Computed values

HSE06 hybrid DFT run on Si vacancy with added H near the interface of SiO2 on 4H-SiC(11-20), interface 1, 2.3 Å inside the 4H-SiC (remark: one site in one model; the defect moves or rebonds away from this site; its rebonding leaves an atom further out short of a bond; the passivant doesn't stay bonded at the defect; its depth differs with its charge; not checked against measurements) finished: binding energy (bound if positive) versus interstitial H at a depth of 6.8 Å in 4H-SiC, Fermi energy at the VBM of 4H-SiC = 1.22 eV, hydrogen binding energy (> 0 if bound) relative to the interstitial 6.8 Å within 4H-SiC, E_F at mid-gap of 4H-SiC = 3.33 eV